Simulation summary

In-Zn-O in the amorphous phase (In:Zn at. ratio 1:5), Zn atom (bonded to 4 O; 3.56 Å from the defect) at an O vacancy (charge 0; the missing O was bonded to 2 In and 2 Zn; nearest metals Zn at 1.7 Å, In at 1.9 Å, In at 2.3 Å, Zn at 2.3 Å and Zn at 2.9 Å); r²SCAN (remark: such values missed their lab check; a learned potential made the glass; it may ionize in a larger cell); electric quadrupole interaction constant C_Q(⁶⁷Zn): 18.6 MHz; quadrupolar asymmetry parameter ηQ: 0.78
amorphous Ga-Zn oxide (Ga:Zn = 5:1), O atom (of a hydroxyl; neighbours Ga at 2.06 Å (which has 6 O), Zn at 2.07 Å (4 O), Ga at 2.25 Å (5 O); H at 0.971 Å; 0.97 Å from the defect) at interstitial H (charge +1; as a hydroxyl; nearest metals Ga at 2.3 Å, Zn at 2.3 Å, Ga at 2.6 Å, Ga at 2.7 Å and Ga at 2.8 Å), 1 eV broadening, energy scale calibrated to ZnO's measured peak; r²SCAN with half a core hole (remark: such values missed their lab check; a learned potential made the glass; includes a lasting rearrangement of the glass); O K-edge XANES onset energy at σ = 0.25 Mb: 534.11 eV; centre of gravity of the oxygen K-edge X-ray absorption spectrum over 528–548 eV: 540.16 eV; location of the 1st of 3 maxima in the O K-edge absorption cross-section: 536.0 eV; energy position of oxygen K-edge XANES peak 2 of 3: 540.6 eV; position of the 3rd of 3 oxygen K-edge X-ray absorption peaks: 542.7 eV
phosphosilicate glass with one P to eight Si (modelled as Si32P4O74), reaction P=O + HCl → P(Cl)-OH of one molecule with one P=O bond, at one 1.45 Å bond picked for a low transition state, with the attacked P bonded to 4 O, and the double bond's O to 1 P; r²SCAN on r²SCAN+rVV10 geometries (remark: barely checked against measurements; the glass is a bond-switching model; probably about 0.2 eV too low, to judge by coupled cluster on molecules; the highest of 2 saddles); ETS (vs. free gas + empty glass): 1.04 eV; E_act with respect to the molecule's most favorable state next to the bond: 1.13 eV
beta-gallium sesquioxide in C2/m, monoclinic, Ga vacancy, 4-coordinate Ga site, mean Ga–O bond length 1.84 Å, spin-only moments 1 μB (charge 0) and 2 μB (charge -1), charge 0 in a higher-lying local minimum; r²SCAN (remark: one charge is never the lowest (negative U); may be a broken-symmetry spin state; the carrier's state changes on the way, so the curve is extrapolated; from an extrapolated curve; such barriers missed their lab check, and real ones can be far lower); classical barrier to electron trapping by the defect in charge state 0, from configuration-coordinate curves: 0.80 eV
F-terminated m-ZrO2(-111) (18.0 F nm⁻²), ligand transfer F* + SnCl4 → Cl* + SnFCl3, which hands Cl to a top Zr atom (originally bonded to 5 F and 3 O), 1.33 nm^2 surface supercell; ωB97M-V//r²SCAN+rVV10 (remark: not checked against measurements; the ligand ends on another atom; the starting site has a lower form; the surface is metastable, as it has a lower form); reaction energy from the strongest-bound state located to the separated products: 1.40 eV
second intermediate in the aqueous cleavage of the Hf-O bond of Hf(OSiH3)2(OH)-OSiH3 (a cluster model of a silicate of Hf) by HF2⁻, 3 further explicit waters, etchant at 1 mol/L, a path on which the metal first binds the new group; at this point: with the bond whole and a new group other than water on the metal; ωB97M-V/SMD//B3LYP-D4; Wiberg index of the scissile Hf–O bond to the leaving group: 0.59; IAO partial charge of the central Hf: 1.75 e; q_IAO(leaving O): -0.99 e
cobalt diffusion along the Σ5 (210)[001] symmetric tilt grain boundary in fcc rhodium; RPBE (remark: the same calculation in r2SCAN missed its lab check); activation energy for migration of the Co–vacancy pair on Rh sites along [001]: 1.17 eV; activation energy for migration of the Co–vacancy pair on Rh sites along [1-20]: 1.43 eV; energy barrier for Co interstitial or interstitialcy migration along [001]: 1.17 eV; energy barrier for Co interstitial or interstitialcy migration along [1-20]: 1.68 eV
*N2H4 → *NH2NH + *H on Ru(10-15) predosed with oxygen to 8.9 atoms nm⁻², cell cross-section 1.35 nm^2; harmonic transition-state theory on rev-vdW-DF2 (remark: this method missed its lab check on clean surfaces' barriers; the layer rearranges into a higher form than its reference, and a lower one may exist; the search may have missed a lower arrangement of the layer); log10 k_fwd (s⁻¹) at 200 °C: 0.9; log10 k_fwd (s⁻¹) at 300 °C: 3.1; log10 k_fwd (s⁻¹) at 400 °C: 4.6; log10 of the site-normalized backward rate constant in s⁻¹ at unit coverages, 300 °C: 7.5
Al2SbAs in P-4m2, interstitial Zn, an ordered alloy; r²SCAN+rVV10 (remark: the spin is unsure; a lower state may be missing); unpaired electron count at charge +2: 0.0; unpaired electron count at charge +1: 1; unpaired electron count at charge 0: 0.0; local magnetic moment on the Zn atom in charge state +1, within its PAW sphere: 0.20 μB
4H-carborundum, Be substitutional on Si next to a B substitutional on Si, 4H polytype, -1 charge state, C1 symmetry; r²SCAN; length of the shortest B–C bond at the defect center: 1.599 Å; average Be–C bond length over 3 bonds to the defect Be: 1.798 Å; net μ_spin: 0 μB
alpha-cristobalite SiO2 (101) surface carrying 4.9 × 10¹⁴ single silanols/cm², band of the Si-O stretch of OH bonded to Si (mixed with the motion of the slab's own bonds; 2 modes per cell) at the reacting site before the step O-HfCl3* + iPrOH → O-HfCl2(OiPr)* + HCl (earlier: HfCl4 binds at O-H and loses Cl as HCl), supercell cross-section 1.6 nm²; PBEsol (remark: not checked against measurements); surface-normal component of the infrared intensity per cell: 3.9 km/mol
In-Ga-O in the amorphous phase (In:Ga at. ratio 2:1), In atom (bonded to 6 O at 2.09 to 2.58 Å), quenched sample no. 6, free of defects; r²SCAN (remark: such values missed their lab check, which had only other elements; a learned potential made the glass); indium-115 quadrupolar coupling C_Q: 249 MHz; quadrupolar asymmetry parameter ηQ: 0.76
bare α-Al2O3(0001), reaction SiH4 → SiH3* + H* (dissociative adsorption), slab area 1.37 nm² per cell; rev-vdW-DF2//r²SCAN+rVV10 (remark: not checked against measurements; other bonds change too); reaction energy ΔEr with respect to the isolated reactants: -2.13 eV
In-Zn-O in the amorphous phase (In:Zn at. ratio 1:3), O atom (bonded to 2 In and 2 Zn; 3.21 Å from the defect) at an O vacancy holding one H (charge -1; as H on metal; the missing O was bonded to 1 In and 3 Zn; nearest metals Zn at 1.9 Å, Zn at 2.1 Å, Zn at 2.1 Å, In at 2.2 Å and Zn at 3.1 Å); r²SCAN (remark: such values missed their lab check; a learned potential made the glass; it may ionize in a larger cell; metals trap two of the electrons, and in HSE06 such forms are almost never as stable as charge +1); ¹⁷O NMR quadrupolar coupling parameter C_Q: 3.19 MHz; quadrupolar asymmetry parameter ηQ: 0.52
In-Ga-O in the amorphous phase (In:Ga at. ratio 1:1), Ga atom (neighbours O at 1.81, 1.87, 1.99 and 2.08 Å; H at 1.59 Å; nearest metal Ga at 3.04 Å; 1.58 Å from the defect) at an O vacancy with one H 3.2 Å away (charge -1; as H on metal; the missing O was bonded to 3 In and 1 Ga; the metals nearest to the vacant site are Ga at 1.7 Å, In at 1.8 Å, In at 2.5 Å, Ga at 3.6 Å and Ga at 3.7 Å); r²SCAN (remark: such values missed their lab check; a learned potential made the glass; metals trap two of the electrons, and in HSE06 such forms are almost never as stable as charge +1; the sign means little, as η is near 1); nuclear quadrupole coupling constant C_Q of ⁷¹Ga: 15.5 MHz; quadrupolar asymmetry parameter ηQ: 0.92
TiN(111), with a full layer of F in the places of the next N, recoil ejection of N from the surface, nitrogen at a depth of 2.45 Å from the slab's highest atom, attached through 6 N–Ti bonds, recoiling perpendicularly outward, 0 K, 0.93 nm² cell; r²SCAN molecular dynamics (remark: not checked against measurements); estimated residual outward kinetic energy of N after escape, for a recoil energy of 17.59 eV: 0.56 eV; estimated residual outward kinetic energy of N after escape, for a recoil energy of 18.81 eV: 2.71 eV
titanium monoaluminide in P4/mmm, tetragonal, randomly located nitrogen interstitial defects (N_i), c = 5.9/100 per lattice site; PBEsol; d_min(N–N): 2.90 Å; closest N···Al contact: 1.95 Å; closest N···Ti contact: 2.02 Å; d_min(Al–Al): 2.76 Å; closest Al···Ti contact: 2.69 Å; d_min(Ti–Ti): 2.76 Å
bare rutile TiO2(110), ordered monolayer of the thiol C10H5F17S (R-SH → RS* + H*, R = 1H,1H,2H,2H-perfluorodecyl, H* on a surface anion), 2.61 molecules/nm², 1 per cell; optB88-vdW on rev-vdW-DF2 geometries (remark: not checked against measurements; sensitive to the slab's thickness); energy of reaction per attached molecule starting from the unfunctionalised substrate and the gas (negative if downhill): -2.02 eV
amorphous Si2N2O with surface concentrations [NH2] = 1.7 nm⁻², [OH] = 3.4 nm⁻² and [NH] = 3.4 nm⁻², etch step (*N)(*O)2SiF + HF(g) → (*O)2SiF2 + *NH (HF breaking the Si-N back bond, with a neighbouring group of the surface as the proton's relay), Si with F at 1.59 Å, O at 1.62 and 1.62 Å and N at 1.70 Å in the initial state, 1.70 Å bond ruptured, 1.18 nm² per cell; rev-vdW-DF2//r²SCAN+rVV10 (remark: not checked against measurements; one patch of a glass that a learned potential made; one site of one small amorphous model; the surface is metastable, as it has a lower form); adsorption energy E_ads before reaction (negative = exothermic): -0.79 eV
β-Si3N4(10-10) with 4.5 NH2 and 4.5 NH per nm², band of the antisymmetric Hf-N stretch of N bonded to two C and Hf (mixed with the rock of CH3 bonded to N; one mode per cell) at the reacting site after the step N-H* + Hf(NMe2)4 → N-Hf(NMe2)3* + HNMe2, 1.3 nm² cell; r²SCAN+rVV10 (remark: the product may have lower forms); bond length averaged over the stretching bonds: 2.078 Å; bond-projected interatomic force constant in Cartesian coordinates: 13.8 eV/Å²
zircon (ZrSiO4), N substitutional on O next to an Al substitutional on Si, charge +3, spin 1/2, about C1 symmetry, nucleus: O with 1 Si at 1.63 Å and 2 Zr at 2.12 to 2.34 Å, 2.86 Å from the atom with the most spin; DD-PBE0 on HSE06 geometries; isotropic hyperfine parameter a for ¹⁷O: -3.88 MHz; axial component of the ¹⁷O hyperfine tensor, (A∥ − A_iso)/2: -1.82 MHz; ¹⁷O NQCC: -2.99 MHz; atomic spin population (Voronoi partitioning): 0.010 electrons
3C-gallium monophosphide, Ga vacancy next to an O substitutional on P, charge -1, spin 1/2, about C1 symmetry, nucleus: P with 3 Ga at 2.33 to 2.37 Å, with the most spin; r²SCAN on HSE06 geometries; atomic spin population (Voronoi partitioning): 0.366 electrons
aqueous cleavage of the Si-O bond of Si(C(CH3)3)(CH3)2-OSiH3 (a cluster model of a silylated oxide or low-k film) by HF with H3O⁺, 3 additional explicit water molecules, 1 M preassociated etchant, direct pathway without adduct formation; B3LYP-D4/C-PCM (remark: this method missed its lab check); free energy rise between the two structures that determine the ωB97M-V barrier (25 °C): 118.2 kJ/mol
In-Ga-O in the amorphous phase (In:Ga at. ratio 1:2), O atom (bonded to 3 Ga; 3.05 Å from the defect) at interstitial H (charge -1; as a hydroxyl; nearest metals Ga at 2.4 Å, Ga at 2.4 Å, Ga at 2.5 Å, In at 2.6 Å and Ga at 3.1 Å); LAK on r²SCAN geometries (remark: such values missed their lab check; a learned potential made the glass; metals trap two of the electrons, and in HSE06 such forms are almost never as stable as charge +1; includes a lasting rearrangement of the glass); ¹⁷O NMR quadrupolar coupling parameter C_Q: 5.62 MHz
bimolecular gas-phase exchange Ti(C2H5)F3 + Zn(C2H5)2 → Ti(C2H5)2F2 + Zn(C2H5)F; PBE0-D3(BJ)//ωB97X-D3(BJ) (remark: not checked against measurements); enthalpy of reaction at 298 K: 90.2 kJ/mol
H interstitial in amorphous In-Sn-Zn-O (In:Sn:Zn = 1:1:1), 150-atom model no. 1; HSE06 + transition-state theory with r²SCAN prefactors (remark: a learned potential made the glass; the activation energy is too high, to judge by measurements on In-Ga-Zn oxides); log10 of the defect diffusion coefficient in cm²/s for charge state +1 at 100 °C: -21.6; log10 of the defect diffusion coefficient in cm²/s for charge state +1 at 200 °C: -17.3; log10 of the defect diffusion coefficient in cm²/s for charge state +1 at 300 °C: -14.6; log10 of the defect diffusion coefficient in cm²/s for charge state +1 at 400 °C: -12.7
reaction AlH3(N(CH3)3)* → AlH2(N(CH3)3)* + H* on Al-terminated D023-ZrAl3(110); rev-vdW-DF2 (remark: this method missed its lab check; only an estimate, as no saddle converged); activation energy from the adsorbed reactant: 0.07 eV; transition-state level on the energy profile, with the gas-phase reactant as zero: -1.66 eV
an extra Ag atom in amorphous TiO2, charge +1, mean over cells; HSE06 on r²SCAN geometries (remark: not checked against measurements; a learned potential made the glass; a lower path may be missing); Em for migration 10 Å away from the lowest-energy site: 1.73 eV
amorphous SiO2 with one OH group per six Si atoms (Si36O75H6 model), reaction Si-O + HBr → Si-Br + H-O of one molecule with one Si-O bond, local geometry of one site selected for a low transition state: Si–O 1.63 Å, Si–O–Si 136°, 4 O nearest neighbours at the attacked Si, 2 Si at the leaving O; PBE0-D3(BJ) on r²SCAN+rVV10 geometries (remark: barely checked against measurements; the glass is a bond-switching model; probably about 0.2 eV too low, to judge by coupled cluster on molecules); ETS (vs. free gas + empty glass): 0.69 eV; E_act with respect to the molecule's most favorable state next to the bond: 0.94 eV
aqueous cleavage of the Si-P bond of SiF3-PH2 (a cluster model of phosphorus-doped silicon) by HF, 3 added explicit waters, c(etchant) = 1 mol/L, along the associative path; PBE0-D3(BJ)/SMD//B3LYP-D4 (remark: this method missed its lab check); Gibbs free energy of the third intermediate (adduct) relative to the separated reactants at 25 °C: -55.2 kJ/mol; free-energy change at 25 °C on going from the separated reactants to the fourth transition state (in which Si–P breaks and H is transferred): -36.1 kJ/mol; Gibbs free energy change from the separated reactants to the product complex at 25 °C: -66.9 kJ/mol
H loss from cyclo[CH(O)CHCHCHCHCH]* to the surface, giving cyclo[CCHCH(O)CHCHCH]* + H*, on W(110); optB88-vdW//rev-vdW-DF2 (remark: the same calculation in rev-vdW-DF2 missed its lab check); activation energy from the adsorbed reactant: 0.70 eV
polar orthorhombic (Pca21) ZrO2 with Ba on 3.12% of the cation sites and W on 3.12% of the cation sites, stress-free, one quasi-random Zr30BaWO64 cell, single domain, axis 1 the long one and 3 along the polarization as counted from fluorite; LDA (remark: not checked against measurements); film piezoelectric modulus d33,f under substrate clamping, along c: -6.44 pm/V